Within HSE06 on r²SCAN+rVV10 geometries, a free-standing (011) film of 8 cation layers cut from polar orthorhombic (Pca21) ZrO2 (polar axis c, with 2 × (F⁻ added on the positive face and O replaced by F on the negative face) per 38 Å² cell) (remark: not checked against measurements; it may have no barrier to the lower form; only metastable; the k-mesh can miss a band edge) is found to have an E$_{vac}$ − E$_{CBM}$(bulk) at the positive polar face of 1.45 eV and an E$_{vac}$ − E$_{CBM}$(bulk) at the negative polar face of 1.09 eV.

a freestanding HfO$_2$ membrane with (011) faces and 4 cation layers, derived from the polar oIII polymorph (Pca2_1) (P$_s$ along c, 1 × (OH⁻ on the + face, H⁺ on the − face) adsorbed per cell of area 37 Å²) was studied in HSE06 on r²SCAN+rVV10 geometries (remark: not checked against measurements; sensitive to the arrangement of H; the k-mesh can miss a band edge), where its E$_{vac}$ − E$_{CBM}$(bulk) at the positive polar face equals 1.99 eV and its E$_{vac}$ − E$_{CBM}$(bulk) at the negative polar face equals 0.70 eV.

Within one-shot HSE06 on r²SCAN+rVV10 orbitals and geometries, a freestanding Hf$_{0.5}$Zr$_{0.5}$O$_2$ membrane with (101) faces and 8 cation layers, derived from the polar oIII polymorph (Pca2_1) (5 H$_2$O adsorbed for every 37 Å² of each face, alternately stacked Hf and Zr planes, polar direction parallel to c) (remark: not checked against measurements; some molecules are loosely bound and turn easily; sensitive to the arrangement of H; the k-mesh can miss a band edge) is found to have an E$_{vac}$ − E$_{CBM}$(bulk) at the positive polar face of -0.35 eV and an E$_{vac}$ − E$_{CBM}$(bulk) at the negative polar face of 3.37 eV.